Relaxed structures from a DFT study of C on Si's site next to Ge on Si's site in Si3N4 (P63/m)

They can include metastable forms and reference structures, such as a clean host or a free molecule. Learned potentials proposed many of the starting structures, and made any amorphous part.

A periodic cell (CGeN96Si70, charge -4), relaxed in HSE06:
168
Lattice="0 -13.173 0 11.4082 -6.5865 0 -3.8027 6.5865 11.6245" pbc="T T T"
N 7.639 -8.929 0.636
C 6.252 -8.642 0.604
N 8.601 -15.201 0.7
Si 5.378 -14.688 0.73
Si 10.065 -14.305 0.711
N 5.191 -12.98 0.726
N 9.038 -11.274 0.714
N 1.377 -11.186 0.731
Si 7.442 -10.639 0.686
N -0.022 -8.8 0.741
Si 1.576 -8.122 0.709
Si 9.151 -8.11 0.723
N 1.387 -6.373 0.729
N 9 -6.405 0.726
N 5.18 -4.628 0.744
Si 3.612 -3.928 0.731
N 1.017 -2.169 0.729
N 3.791 -2.201 0.732
Si 2.418 -1.142 0.73
Si 11.148 -17.122 0.78
N 5.67 -8.325 1.704
Si 4.098 -9.116 2.078
N 7.618 -4.17 2.115
N 10.319 -17.608 2.192
Si 7.844 -15.703 2.165
N 6.223 -15.072 2.187
N 10.054 -13.376 2.187
N 2.4 -13.349 2.174
Si 5.175 -12.01 2.175
Si 9.85 -11.664 2.186
Si 2.254 -11.593 2.174
N 6.656 -11.111 2.165
N 3.851 -10.925 2.185
N 10.021 -8.585 2.169
N 2.426 -8.511 2.174
Si 8.569 -5.608 2.247
Si 1.389 -5.437 2.181
Si 6.084 -4.939 2.209
N 0.018 -4.383 2.188
N 2.779 -4.403 2.183
Si 0.201 -2.665 2.178
N 6.871 -6.362 2.55
Si 6.24 -7.769 3.354
N 8.617 -15.255 3.648
Si 5.378 -14.674 3.638
Si 10.066 -14.32 3.644
N 5.181 -12.957 3.644
N 1.382 -11.191 3.631
N 9.002 -11.23 3.635
Si -0.247 -10.531 3.588
Si 7.414 -10.515 3.613
N 0.004 -8.795 3.649
N 7.636 -8.823 3.606
Si 1.599 -8.12 3.631
Si 9.205 -8.13 3.646
N 1.409 -6.383 3.64
N 5.157 -4.559 3.638
Si 3.584 -3.89 3.634
N 1.01 -2.163 3.632
N 3.783 -2.173 3.627
Si 2.407 -1.127 3.624
N 4.746 -8.701 3.721
N 9.176 -6.417 3.698
Si 6.034 -5.145 5.027
N 7.626 -4.407 5.046
Si 5.171 -12.006 5.09
Si 2.204 -11.644 5.089
N 3.793 -10.975 5.117
N 6.6 -11.02 5.076
Si 3.995 -9.243 5.106
N 2.39 -8.572 5.111
N -1.377 -6.785 5.103
N 6.182 -6.84 5.06
Si 1.385 -5.437 5.086
Si 9.024 -5.447 5.087
Si -1.58 -5.064 5.094
N 0.011 -4.395 5.083
N 2.779 -4.408 5.084
Si 0.215 -2.678 5.098
Si 7.814 -2.685 5.065
N -1.377 -2.018 5.104
N 6.229 -1.966 5.081
N 2.376 -0.202 5.083
N -1.012 2.2 5.1
N 8.613 -15.343 6.529
N 5.215 -12.97 6.539
N 8.978 -11.211 6.541
Si -0.203 -10.496 6.542
Si 7.39 -10.499 6.534
N 7.598 -8.79 6.528
Si 1.578 -8.112 6.549
Si 9.19 -8.121 6.543
Si -1.388 -7.74 6.546
Si 6.203 -7.748 6.485
N 1.409 -6.385 6.538
N 9.042 -6.388 6.55
N 5.198 -4.626 6.504
Si 3.614 -3.926 6.528
N 1.014 -2.186 6.543
N 3.803 -2.205 6.517
Si 5.39 -1.523 6.535
Si 2.412 -1.161 6.54
N 1.374 -11.204 6.55
N -0.013 -8.777 6.569
N 4.807 -8.781 6.573
Si 5.183 -12.029 8.003
N 3.803 -10.991 8.013
N 6.586 -11.007 7.988
Si 4.006 -9.276 8.008
N 2.416 -8.576 7.994
N -1.425 -6.79 7.996
N 6.197 -6.801 7.966
Si 1.38 -5.433 7.99
Si -1.591 -5.057 8.003
Si 6.022 -5.082 7.956
N 0.001 -4.395 7.976
N 2.806 -4.444 7.976
N 7.611 -4.392 7.967
Si 0.214 -2.664 8.038
Si 7.808 -2.677 7.982
N -1.392 -1.986 7.992
N 6.23 -1.97 7.987
N 2.403 -0.219 7.961
Si -2.415 1.154 7.988
Si 2.21 1.492 8.014
N -1.02 2.183 7.996
N 7.581 -8.795 9.408
Si 1.578 -8.131 9.443
Si 6.225 -7.746 9.416
N 1.4 -6.417 9.414
N -2.438 -4.625 9.447
N 5.208 -4.62 9.42
Si 3.606 -3.925 9.434
N 1.039 -2.174 9.425
N 3.812 -2.22 9.412
Si 5.38 -1.525 9.449
N -2.405 0.213 9.432
N 5.25 0.202 9.447
N 1.382 2.019 9.442
Si -0.201 2.672 9.448
N -2.796 4.413 9.437
Si 7.383 -10.509 9.46
N -0.022 -8.781 9.455
N 4.801 -8.736 9.451
Si -1.395 -7.736 9.452
Si -2.226 -1.528 9.451
Si 2.416 -1.146 9.49
N 2.493 -0.145 10.781
N 6.573 -11.006 10.907
N 3.811 -10.938 10.915
Si 4.008 -9.239 10.911
N 2.41 -8.552 10.903
N -1.445 -6.797 10.9
N 6.256 -6.788 10.863
Si 1.372 -5.475 10.875
Si 6.053 -5.076 10.865
Si -1.573 -5.045 10.905
N 2.851 -4.568 10.859
N 0.019 -4.473 10.854
N 7.629 -4.379 10.885
Si 7.81 -2.662 10.899
N 6.228 -1.974 10.9
N -1.462 -1.949 10.881
Si -2.411 1.146 10.895
Si 5.15 1.143 10.925
Si 2.234 1.461 10.903
N -1.01 2.168 10.901
Ge 0.38 -2.611 11.206

A periodic cell (CGeN96Si70, charge -3, net moment 1 μB), relaxed in HSE06:
168
Lattice="0 -13.173 0 11.4082 -6.5865 0 -3.8027 6.5865 11.6245" pbc="T T T"
C 2.361 -1.882 0.104
N 8.6 -15.339 0.731
Ge 5.221 -14.717 0.716
Si 10.007 -14.328 0.735
N 5.199 -12.912 0.728
N 1.377 -11.195 0.714
N 8.949 -11.206 0.728
Si -0.192 -10.511 0.725
Si 7.323 -10.53 0.682
N -0.021 -8.783 0.725
N 7.607 -8.795 0.742
Si 1.563 -8.093 0.727
Si 9.198 -8.129 0.731
Si 6.269 -7.713 0.742
N 1.337 -6.38 0.729
N 9.025 -6.392 0.726
N 5.19 -4.656 0.733
Si 3.565 -4.055 0.718
N 3.578 -2.359 0.686
N 1.089 -2.285 0.664
N 4.809 -8.612 0.755
N 10.395 -17.584 2.18
Si 7.794 -15.843 2.182
N 6.194 -15.202 2.222
N 9.98 -13.369 2.183
Si 5.139 -12.002 2.17
Si 2.227 -11.693 2.184
Si 9.804 -11.634 2.178
N 6.566 -10.98 2.187
N 3.802 -10.912 2.186
Si 4.012 -9.22 2.172
N 10.081 -8.551 2.165
N 2.417 -8.519 2.173
N 6.262 -6.775 2.203
Si 1.34 -5.448 2.19
Si 9.001 -5.434 2.175
Si 6.033 -5.064 2.194
N 2.791 -4.515 2.198
N -0.009 -4.377 2.185
N 7.621 -4.391 2.177
Si 0.294 -2.654 2.16
N 2.47 -13.293 2.309
N 8.609 -15.341 3.632
Si 5.377 -14.691 3.649
Si 10.01 -14.314 3.646
N 5.249 -12.96 3.64
N 8.981 -11.201 3.645
N 1.383 -11.126 3.647
Si -0.203 -10.488 3.635
Si 7.394 -10.499 3.623
N -0.023 -8.77 3.625
N 7.631 -8.78 3.637
N 4.828 -8.727 3.634
Si 1.574 -8.114 3.629
Si 9.231 -8.112 3.62
Si 6.252 -7.738 3.64
N 1.366 -6.392 3.642
N 9.032 -6.384 3.628
N 5.176 -4.631 3.637
Si 3.586 -3.912 3.628
N 1.052 -2.198 3.643
N 3.803 -2.208 3.648
Si 2.437 -1.105 3.59
Si 5.196 -12.014 5.081
Si 2.21 -11.667 5.065
N 3.811 -10.977 5.088
N 6.597 -10.983 5.092
Si 4.017 -9.261 5.073
N 2.433 -8.551 5.07
N -1.424 -6.799 5.1
N 6.215 -6.79 5.095
Si 1.376 -5.437 5.086
Si 8.991 -5.431 5.078
Si -1.594 -5.077 5.112
Si 6.014 -5.066 5.088
N -0.001 -4.395 5.097
N 2.786 -4.422 5.082
N 7.606 -4.394 5.074
Si 0.233 -2.681 5.083
Si 7.814 -2.673 5.092
N -1.355 -1.963 5.084
N 6.229 -1.974 5.099
N 2.383 -0.213 5.121
N -1.02 2.176 5.086
N 8.626 -15.366 6.533
N 5.233 -12.965 6.538
N 1.38 -11.206 6.536
Si -0.204 -10.495 6.539
Si 7.421 -10.506 6.547
N 0.001 -8.787 6.524
N 4.833 -8.762 6.528
N 7.615 -8.78 6.544
Si 1.587 -8.114 6.522
Si 9.209 -8.107 6.535
Si 6.234 -7.741 6.543
N 1.428 -6.388 6.522
N 9.008 -6.379 6.529
N 5.175 -4.614 6.536
Si 3.587 -3.904 6.537
N 3.805 -2.193 6.537
Si 5.392 -1.52 6.543
Si 2.418 -1.158 6.542
N 8.997 -11.207 6.567
Si -1.389 -7.73 6.603
N 1.018 -2.188 6.554
N 2.44 -8.594 7.946
Si 5.195 -12.024 7.992
N 3.816 -10.985 7.991
N 6.581 -10.987 7.991
Si 4.022 -9.272 7.976
N -1.436 -6.846 8.026
N 6.187 -6.781 7.99
Si 1.401 -5.446 7.985
Si 6.006 -5.047 7.999
N 0.008 -4.41 8.031
N 2.772 -4.381 7.972
N 7.6 -4.365 7.987
Si 0.211 -2.693 8.01
Si 7.831 -2.632 8.005
N -1.373 -1.963 7.991
N 6.222 -1.97 7.992
N 2.434 -0.201 7.987
Si -2.437 1.169 7.979
Si 2.223 1.514 7.979
N -1.011 2.155 7.989
Si -1.58 -5.164 8.053
Si 7.386 -10.484 9.444
N 4.817 -8.766 9.435
N 7.584 -8.767 9.445
Si 1.614 -8.123 9.399
Si 6.207 -7.732 9.444
N 1.566 -6.408 9.379
N -2.452 -4.561 9.443
N 5.146 -4.623 9.441
N 3.799 -2.205 9.44
N 1.006 -2.076 9.431
Si -2.231 -1.512 9.43
Si 5.385 -1.537 9.447
Si 2.45 -1.139 9.44
N -2.456 0.2 9.41
N 5.225 0.198 9.446
N 1.39 1.926 9.439
Si -0.191 2.643 9.449
N 0.054 -8.838 9.452
Si 3.529 -3.936 9.48
N -2.819 4.452 9.466
Si -1.308 -7.834 9.908
N -0.732 -6.35 10.549
N 2.42 -8.611 10.847
Si 0.983 -5.563 10.828
Si 5.193 -12.025 10.899
N 3.819 -10.98 10.902
N 6.576 -10.987 10.899
Si 4.001 -9.259 10.894
N 6.16 -6.801 10.902
Si 5.968 -5.076 10.897
Si -1.526 -4.928 10.874
N 2.694 -4.412 10.886
N 7.565 -4.427 10.867
Si 7.791 -2.713 10.875
Si 0.232 -2.511 10.914
N 6.211 -1.994 10.902
N -1.387 -1.87 10.894
N 2.451 -0.197 10.9
Si -2.468 1.122 10.878
Si 2.233 1.518 10.893
N -1.005 2.032 10.87
N 0.001 -4.149 10.954

A periodic cell (CGeN96Si70, charge -2), relaxed in HSE06:
168
Lattice="0 -13.173 0 11.4082 -6.5865 0 -3.8027 6.5865 11.6245" pbc="T T T"
N 8.606 -15.336 0.717
Si 10.017 -14.325 0.713
N 5.232 -12.953 0.729
N 1.377 -11.177 0.672
N 8.979 -11.192 0.729
Si -0.199 -10.502 0.701
Si 7.387 -10.496 0.724
N -0.012 -8.777 0.716
N 7.605 -8.777 0.731
N 4.816 -8.736 0.731
Si 1.586 -8.109 0.727
Si 9.198 -8.096 0.737
Si 6.227 -7.734 0.721
N 1.413 -6.385 0.733
N 8.997 -6.369 0.726
N 5.161 -4.598 0.72
Si 5.278 -14.676 0.757
Si 3.563 -3.885 0.758
N 3.679 -2.163 0.874
N 1.197 -2.137 0.955
C 2.452 -1.612 1.529
N 2.488 -13.405 2.106
Si 2.229 -11.72 2.075
N 10.39 -17.588 2.156
Si 7.791 -15.834 2.166
N 6.212 -15.138 2.176
N 9.989 -13.388 2.169
Si 5.175 -12.023 2.177
Si 9.807 -11.661 2.18
N 3.805 -10.974 2.168
N 6.581 -10.989 2.179
Si 4.009 -9.268 2.176
N 2.427 -8.553 2.18
N 10.033 -8.567 2.187
N 6.199 -6.789 2.176
Si 1.374 -5.445 2.193
Si 8.982 -5.422 2.174
Si 6.009 -5.063 2.17
N 2.792 -4.46 2.208
N -0.013 -4.415 2.203
N 7.599 -4.383 2.171
Si 0.224 -2.697 2.255
Si 2.43 -1.307 3.444
N 8.621 -15.359 3.614
Si 10.031 -14.351 3.61
N 5.243 -12.974 3.632
N 1.39 -11.263 3.566
N 8.968 -11.213 3.63
Si -0.179 -10.536 3.601
Si 7.387 -10.499 3.63
N 0.005 -8.809 3.616
N 4.816 -8.763 3.634
N 7.601 -8.781 3.635
Si 1.59 -8.12 3.634
Si 9.198 -8.112 3.637
Si 6.219 -7.743 3.63
N 1.393 -6.398 3.646
N 9.013 -6.384 3.625
N 5.191 -4.653 3.637
Si 3.612 -3.94 3.649
Si 5.404 -14.704 3.65
N 3.866 -2.254 3.734
N 0.965 -2.211 3.718
Si 2.214 -11.741 5.025
N 2.409 -0.274 5.02
Si 5.179 -12.03 5.078
N 3.795 -10.999 5.072
N 6.575 -10.99 5.083
Si 4.006 -9.286 5.082
N 2.429 -8.565 5.086
N -1.41 -6.81 5.051
N 6.196 -6.801 5.091
Si 1.375 -5.442 5.097
Si 8.997 -5.437 5.079
Si -1.601 -5.086 5.08
Si 6.025 -5.076 5.088
N -0.013 -4.41 5.115
N 2.791 -4.444 5.1
N 7.615 -4.4 5.079
Si 0.184 -2.687 5.138
Si 7.827 -2.682 5.075
N -1.404 -1.981 5.107
N 6.259 -1.965 5.1
N -1.001 2.154 5.061
N 8.642 -15.369 6.513
N 5.22 -12.972 6.537
N 1.382 -11.239 6.495
N 8.97 -11.205 6.52
Si -0.193 -10.517 6.516
Si 7.389 -10.5 6.533
N 0.009 -8.8 6.51
N 4.812 -8.769 6.538
Si 1.593 -8.115 6.541
Si -1.37 -7.752 6.509
Si 6.211 -7.745 6.544
N 1.417 -6.391 6.547
N 9.009 -6.379 6.539
N 5.189 -4.614 6.538
Si 3.597 -3.914 6.543
Si 5.4 -1.527 6.545
Si 2.426 -1.161 6.489
N 7.592 -8.781 6.552
Si 9.182 -8.105 6.552
N 1.015 -2.181 6.565
N 3.811 -2.205 6.563
N -1.379 -6.78 7.909
Si 5.176 -12.016 7.984
N 3.795 -10.977 7.985
N 6.567 -10.983 7.981
Si 4.002 -9.263 7.994
N 2.426 -8.56 7.995
N 6.175 -6.784 7.991
Si 1.384 -5.432 7.998
Si -1.591 -5.069 7.979
Si 6.019 -5.053 7.996
N 0.006 -4.385 7.996
N 2.793 -4.412 7.997
N 7.612 -4.387 7.992
Si 0.21 -2.67 8.011
Si 7.839 -2.668 7.978
N -1.379 -1.959 7.999
N 6.246 -1.965 7.998
N 2.406 -0.213 7.967
Si -2.414 1.161 7.993
Si 2.205 1.506 7.964
N -1.004 2.164 7.975
N -2.699 4.436 9.348
Si 7.391 -10.478 9.426
N 0.019 -8.779 9.412
N 7.579 -8.756 9.445
Si -1.328 -7.665 9.431
N 1.452 -6.374 9.443
N -2.43 -4.53 9.391
Si -2.224 -1.516 9.449
Si 2.433 -1.145 9.431
N -2.39 0.213 9.446
N 5.202 0.215 9.438
N 1.366 1.957 9.423
Si -0.211 2.697 9.435
N 4.785 -8.739 9.456
Si 1.585 -8.1 9.455
Si 6.198 -7.723 9.451
N 5.191 -4.595 9.451
Si 3.592 -3.907 9.455
N 3.813 -2.189 9.455
N 1.02 -2.149 9.451
Si 5.411 -1.512 9.456
N -1.344 -6.702 10.732
Si -1.584 -5.1 10.834
Si 5.174 -12.007 10.891
N 3.787 -10.967 10.893
N 6.575 -10.985 10.878
Si 3.966 -9.246 10.909
N 2.36 -8.577 10.934
N 6.186 -6.769 10.897
Si 1.341 -5.428 10.9
Si 6.04 -5.029 10.907
N 2.775 -4.405 10.899
N 7.636 -4.387 10.933
N 0.002 -4.347 10.89
Si 0.209 -2.656 10.901
N -1.377 -1.945 10.898
N 6.234 -1.919 10.919
N 2.396 -0.196 10.892
Si -2.41 1.16 10.907
Si 2.193 1.529 10.887
N -1.013 2.192 10.9
Ge -3.418 4.04 10.966

A periodic cell (CGeN96Si70, charge -1, net moment 1 μB), relaxed in HSE06:
168
Lattice="0 -13.173 0 11.4082 -6.5865 0 -3.8027 6.5865 11.6245" pbc="T T T"
N 8.605 -15.333 0.719
Si 5.302 -14.671 0.742
Si 10.025 -14.332 0.714
N 5.227 -12.955 0.727
N 1.371 -11.236 0.69
N 8.982 -11.192 0.73
Si -0.197 -10.519 0.707
Si 7.39 -10.496 0.725
N -0.005 -8.793 0.717
N 4.819 -8.761 0.74
N 7.608 -8.776 0.74
Si 1.588 -8.119 0.729
Si 9.202 -8.093 0.738
Si 6.221 -7.74 0.735
N 1.417 -6.392 0.736
N 8.994 -6.369 0.727
N 5.152 -4.579 0.727
Si 3.549 -3.89 0.752
N 1.238 -2.15 0.927
N 3.672 -2.148 0.857
C 2.458 -1.451 1.178
N 2.439 -13.54 2.144
Si 2.215 -11.783 2.092
N 10.387 -17.595 2.161
Si 7.789 -15.835 2.164
N 6.195 -15.149 2.171
N 10.009 -13.384 2.167
Si 5.186 -12.029 2.177
Si 9.817 -11.655 2.176
N 3.786 -11.021 2.172
N 6.582 -10.994 2.181
Si 4.002 -9.3 2.178
N 2.426 -8.572 2.181
N 10.064 -8.546 2.184
N 6.186 -6.785 2.182
Si 1.373 -5.448 2.19
Si 8.975 -5.423 2.175
Si 6.001 -5.057 2.175
N 0.001 -4.391 2.195
N 2.781 -4.444 2.205
N 7.592 -4.382 2.173
Si 0.247 -2.677 2.248
N 8.613 -15.349 3.61
Si 5.391 -14.706 3.641
Si 10.034 -14.351 3.609
N 5.221 -12.979 3.634
N 1.381 -11.307 3.579
N 8.978 -11.206 3.625
Si -0.186 -10.543 3.605
Si 7.394 -10.497 3.629
N 0.007 -8.817 3.618
N 4.821 -8.782 3.628
N 7.61 -8.78 3.63
Si 1.591 -8.125 3.632
Si 9.206 -8.106 3.634
Si 6.218 -7.746 3.629
N 1.399 -6.399 3.642
N 9.01 -6.382 3.627
N 5.179 -4.631 3.639
Si 3.594 -3.937 3.65
N 1.024 -2.202 3.705
N 3.816 -2.232 3.683
Si 2.436 -1.204 3.66
N -1.404 -6.806 5.047
Si 5.186 -12.026 5.082
Si 2.216 -11.682 5.06
N 3.803 -10.989 5.078
N 6.584 -10.996 5.08
Si 4.014 -9.274 5.085
N 2.428 -8.572 5.085
N 6.189 -6.8 5.086
Si 1.378 -5.446 5.095
Si 8.991 -5.436 5.081
Si -1.596 -5.082 5.076
Si 6.019 -5.074 5.088
N -0.004 -4.406 5.101
N 2.786 -4.433 5.101
N 7.609 -4.398 5.077
Si 0.203 -2.69 5.131
Si 7.818 -2.681 5.068
N -1.377 -1.971 5.096
N 6.235 -1.976 5.089
N 2.416 -0.227 5.098
N -1.005 2.155 5.067
N 8.631 -15.36 6.504
N 5.217 -12.97 6.537
N 1.379 -11.218 6.517
N 8.977 -11.2 6.517
Si -0.205 -10.508 6.524
Si 7.395 -10.499 6.532
N 0.003 -8.794 6.514
N 4.818 -8.766 6.539
N 7.602 -8.78 6.541
Si 1.59 -8.116 6.541
Si 9.193 -8.106 6.546
Si -1.376 -7.746 6.505
Si 6.219 -7.743 6.542
N 1.421 -6.39 6.545
N 9.01 -6.381 6.538
N 5.185 -4.614 6.539
Si 3.596 -3.917 6.547
Si 5.401 -1.524 6.545
N 1.021 -2.176 6.566
N 3.81 -2.202 6.557
Si 2.43 -1.162 6.555
N -1.382 -6.779 7.91
Si 5.179 -12.014 7.986
N 3.797 -10.975 7.988
N 6.572 -10.985 7.979
Si 4.006 -9.26 7.994
N 2.426 -8.561 7.993
N 6.182 -6.785 7.991
Si 1.386 -5.432 7.996
Si -1.59 -5.067 7.978
Si 6.019 -5.057 7.996
N 0.008 -4.386 7.993
N 2.792 -4.408 7.999
N 7.611 -4.388 7.991
Si 0.21 -2.673 8.015
Si 7.836 -2.67 7.97
N -1.375 -1.962 7.996
N 6.243 -1.966 7.996
N 2.403 -0.203 7.999
Si -2.416 1.157 7.993
Si 2.206 1.52 7.985
N -1.009 2.166 7.98
N -2.7 4.432 9.343
Si 7.391 -10.481 9.428
N 0.018 -8.779 9.42
N 7.583 -8.761 9.442
Si 1.587 -8.1 9.45
Si -1.33 -7.669 9.423
Si 6.203 -7.727 9.449
N 1.451 -6.375 9.441
N -2.428 -4.536 9.396
Si -2.222 -1.523 9.448
N -2.386 0.207 9.445
N 5.201 0.215 9.439
N 1.363 1.963 9.437
Si -0.215 2.698 9.436
N 4.79 -8.741 9.455
N 5.19 -4.599 9.451
Si 3.594 -3.907 9.457
N 1.021 -2.154 9.456
N 3.813 -2.187 9.46
Si 5.41 -1.51 9.455
Si 2.429 -1.146 9.457
N -1.344 -6.712 10.736
Si -1.584 -5.104 10.835
Si 5.174 -12.007 10.893
N 3.786 -10.968 10.898
N 6.577 -10.99 10.88
Si 3.975 -9.248 10.906
N 2.368 -8.576 10.927
N 6.191 -6.777 10.898
Si 1.346 -5.426 10.896
Si 6.033 -5.043 10.906
N 0 -4.355 10.893
N 2.778 -4.407 10.902
N 7.632 -4.404 10.934
Si 0.209 -2.663 10.905
N -1.377 -1.955 10.899
N 6.239 -1.919 10.92
N 2.384 -0.195 10.912
Si -2.411 1.146 10.905
Si 2.191 1.533 10.899
N -1.024 2.195 10.9
Ge -3.435 4.007 10.942

A periodic cell (CGeN96Si70), relaxed in HSE06:
168
Lattice="0 -13.173 0 11.4082 -6.5865 0 -3.8027 6.5865 11.6245" pbc="T T T"
N 8.607 -15.318 0.73
Si 5.32 -14.63 0.729
Si 10.024 -14.31 0.734
N 5.249 -12.92 0.729
N 1.355 -11.195 0.723
N 8.971 -11.195 0.734
Si -0.225 -10.487 0.723
Si 7.389 -10.483 0.732
N -0.008 -8.772 0.727
N 4.818 -8.779 0.722
N 7.61 -8.767 0.724
Si 1.589 -8.102 0.724
Si 9.203 -8.088 0.724
Si 6.215 -7.736 0.718
N 1.401 -6.373 0.725
N 8.992 -6.366 0.723
N 5.187 -4.568 0.72
Ge 3.498 -3.818 0.722
N 1.184 -2.101 0.725
N 3.641 -1.982 0.725
C 2.399 -1.146 0.725
N 2.363 -13.479 1.997
Si 2.201 -11.722 2.124
N 10.375 -17.577 2.169
Si 7.788 -15.826 2.174
N 6.184 -15.141 2.16
N 10.013 -13.362 2.193
Si 5.189 -12.002 2.186
Si 9.818 -11.631 2.185
N 3.782 -11 2.176
N 6.585 -10.976 2.191
Si 4.002 -9.277 2.177
N 2.425 -8.552 2.179
N 10.07 -8.528 2.16
N 6.179 -6.782 2.17
Si 1.347 -5.438 2.192
Si 8.969 -5.418 2.174
Si 6.001 -5.05 2.174
N -0.001 -4.354 2.154
N 7.593 -4.373 2.182
Si 0.266 -2.635 2.156
N 2.735 -4.426 2.259
Si 2.431 -1.179 3.546
N 8.606 -15.326 3.628
Si 5.388 -14.694 3.632
Si 10.03 -14.329 3.644
N 5.209 -12.967 3.63
N 1.371 -11.27 3.589
N 8.984 -11.198 3.646
Si -0.204 -10.521 3.612
Si 7.4 -10.487 3.641
N -0.001 -8.8 3.634
N 4.823 -8.77 3.628
N 7.615 -8.771 3.622
Si 1.586 -8.112 3.633
Si 9.211 -8.098 3.617
Si 6.223 -7.737 3.623
N 1.377 -6.39 3.643
N 9.008 -6.375 3.621
N 5.176 -4.62 3.641
N 1.025 -2.172 3.628
N 3.806 -2.213 3.617
Si 3.589 -3.926 3.663
N 2.415 -0.223 5.021
Si 5.186 -12.019 5.086
Si 2.22 -11.674 5.051
N 3.804 -10.98 5.077
N 6.592 -10.998 5.091
Si 4.015 -9.264 5.085
N 2.427 -8.561 5.085
N -1.402 -6.799 5.11
N 6.197 -6.795 5.084
Si 1.375 -5.438 5.095
Si 8.985 -5.432 5.076
Si -1.59 -5.073 5.1
Si 6.018 -5.068 5.089
N 0 -4.391 5.084
N 2.783 -4.425 5.11
N 7.609 -4.386 5.089
Si 0.213 -2.675 5.075
Si 7.817 -2.667 5.088
N -1.371 -1.966 5.075
N 6.229 -1.969 5.086
N -1.015 2.167 5.066
N 8.625 -15.344 6.546
N 5.211 -12.968 6.539
N 1.382 -11.22 6.507
Si -0.203 -10.511 6.514
Si 7.4 -10.506 6.548
N 0.004 -8.793 6.545
N 4.82 -8.761 6.542
N 7.608 -8.789 6.536
Si 1.592 -8.112 6.542
Si 9.197 -8.109 6.529
Si 6.227 -7.745 6.539
N 1.406 -6.387 6.548
N 9.007 -6.386 6.526
N 5.183 -4.62 6.546
N 1.02 -2.173 6.526
N 3.807 -2.202 6.533
Si 5.396 -1.521 6.542
Si 2.429 -1.159 6.5
N 8.984 -11.22 6.561
Si -1.372 -7.747 6.575
Si 3.596 -3.918 6.552
Si 5.183 -12.018 7.992
N 3.805 -10.975 7.986
N 6.591 -11.004 7.998
Si 4.012 -9.258 7.998
N 2.424 -8.559 7.998
N 6.199 -6.796 7.995
Si 1.381 -5.433 7.999
Si -1.584 -5.086 8.018
Si 6.017 -5.069 7.999
N 0.001 -4.391 7.993
N 2.787 -4.412 8.003
N 7.607 -4.39 7.999
Si 0.214 -2.674 7.983
Si 7.819 -2.674 7.998
N -1.376 -1.973 7.986
N 6.236 -1.964 7.997
N 2.397 -0.212 7.964
Si -2.427 1.149 7.979
Si 2.216 1.514 7.969
N -1.017 2.159 7.958
N -1.387 -6.809 8.053
N 7.604 -8.8 9.446
Si 3.597 -3.899 9.449
N 1.02 -2.181 9.44
N 3.813 -2.184 9.45
Si -2.218 -1.526 9.439
Si 2.422 -1.15 9.432
N -2.426 0.196 9.431
N 5.207 0.213 9.448
N 1.374 1.963 9.42
Si -0.213 2.659 9.405
N -2.778 4.415 9.445
Si 7.401 -10.52 9.456
N 0.003 -8.801 9.459
N 4.802 -8.741 9.458
Si 1.584 -8.109 9.451
Si -1.371 -7.766 9.528
Si 6.226 -7.743 9.453
N 1.404 -6.382 9.454
N -2.432 -4.684 9.48
N 5.182 -4.607 9.451
Si 5.41 -1.511 9.455
N -1.067 2.159 10.809
Si 5.167 -12.004 10.896
N 3.79 -10.96 10.892
N 6.573 -10.991 10.901
Si 3.985 -9.24 10.911
N 2.381 -8.555 10.923
N 6.21 -6.775 10.901
Si 1.386 -5.416 10.898
Si -1.602 -5.135 10.947
Si 6.015 -5.043 10.908
N -0.021 -4.413 10.895
N 2.781 -4.389 10.897
N 7.605 -4.354 10.928
Si 0.2 -2.689 10.891
N -1.378 -1.966 10.893
N 6.267 -1.941 10.912
N 2.377 -0.196 10.889
Si -2.456 1.148 10.882
Si 2.198 1.535 10.889
Si -3.537 3.952 10.917
N -1.439 -6.892 11.076
